Simulation summary

We ran PBE0-D3(BJ)/SMD//B3LYP-D4 on the reaction of the HF2⁻ anion with Si(OSiH3)(OH)2–OSiH3 (model compound for SiO2) that cleaves the Si–O linkage in water (no further explicit waters, etchant at 1 mol/L, associative path) (remark: this method missed its lab check; the change with temperature is unreliable; with so few waters the barrier may be far off) and found that its log10 of the Eyring rate per bond in s⁻¹ (80 °C, 1 mol/L of etchant) is 6.0.
We ran ωB97M-V/C-PCM//B3LYP-D4 on the aqueous cleavage of the Si-C bond of Si(OH)2-CH2 in the ring Si(OH)2CH2(SiH2CH2) (a cluster model of SiC or SiCO) by HF2⁻ (3 further explicit waters, etchant at 1 mol/L, associative path) (remark: this method missed its lab check; the change with temperature is unreliable) and found that its log10 of the Eyring rate per bond in s⁻¹ (80 °C, 1 mol/L of etchant) is -0.1.
We ran LC-ωPBE-D3(BJ)/SMD//B3LYP-D4 on aqueous Si-O bond breaking by two HF etchant molecules in the Si(CH3)(OH)2-OSi(OH)3 cluster model of low-k carbon-doped oxide (3 further explicit waters, etchant at 1 mol/L, its parts already together, associative path) (remark: this method missed its lab check; the change with temperature is unreliable) and found that its log10 of the Eyring rate per bond in s⁻¹ (80 °C, 1 mol/L of preassociated etchant) is 0.8.
We ran ωB97M-V/C-PCM//B3LYP-D4 on the aqueous oxidation of the Si-H bond of SiH-H on an edge of a ten-atom cage cut from silicon and capped with H, as on a (100) face (a cluster model of silicon) by H2O2 with F⁻ (3 further explicit waters, etchant at 1 mol/L, its parts already together, multistep oxidation) (remark: this method missed its lab check; the change with temperature is unreliable) and found that its log10 of the Eyring rate per bond in s⁻¹ (80 °C, 1 mol/L of preassociated etchant) is -6.8.
When the aqueous cleavage of the Si-O bond of Si(OSi(OH)3)2(OH)-OSi(OH)3 (a cluster model of SiO2) by water (helped by H3PO4) (3 further explicit waters, etchant at 1 mol/L, associative path) is calculated with LC-ωPBE-D3(BJ)/SMD//B3LYP-D4 (remark: this method missed its lab check; the change with temperature is unreliable), the log10 of the Eyring rate per bond in s⁻¹ (80 °C, 1 mol/L of etchant) is -0.8 and the log10 of the Eyring rate per bond in s⁻¹ (160 °C, 1 mol/L of etchant) is -0.7.
When the Si–Si bond of the Si cluster Si(SiH3)3–SiH3 oxidized by aqueous H2O2 in the presence of F⁻ (3 further explicit waters, etchant at 1 mol/L, its parts already together, multistep oxidation) is calculated with LC-ωPBE-D3(BJ)/SMD//B3LYP-D4 (remark: this method missed its lab check; the change with temperature is unreliable), the log10 of the Eyring rate per bond in s⁻¹ (80 °C, 1 mol/L of preassociated etchant) is -6.9.
We ran ωB97M-V/C-PCM//B3LYP-D4 on Ge–O bond cleavage in Ge(OH)3-OGe(OH)3 (a cluster model of GeO2) by HF in aqueous solution (no further explicit waters, etchant at 1 mol/L, associative path) (remark: this method missed its lab check; the change with temperature is unreliable) and found that its log10 of the Eyring rate per bond in s⁻¹ (80 °C, 1 mol/L of etchant) is 1.9.
We ran ωB97M-V/C-PCM//B3LYP-D4 on neutral aqueous hydrolysis of GeH2(SiH3)–SiH3 (a cluster mimicking SiGe) at the Ge–Si bond (6 further explicit waters, in pure water, direct path with no adduct) (remark: this method missed its lab check; the change with temperature is unreliable; rough, as its top isn't a saddle; ωB97M-V's barriers for Ge and SiGe are far above those from measured etch rates) and found that its log10 of the Eyring rate per bond in s⁻¹ (80 °C, in pure water) is -18.8 and its log10 of the Eyring rate per bond in s⁻¹ (160 °C, in pure water) is -14.6.